Simulation summary

Th4Os3 intermetallic in #220, (321) slab by DFT-r2SCAN => surface energy 1.29 J/m²
Sr3Al3Ge2SbO14 in #150, (12-31) slab by DFT-r2SCAN (remark: may be polar) => surface energy 1.38 J/m²
V6TcRh in I4/mmm, (314) surface by DFT-r2SCAN => surface energy 3.24 J/m²
Zr3AlGe2Si3 in #63, (130) slab by DFT-r2SCAN => surface energy 1.68 J/m²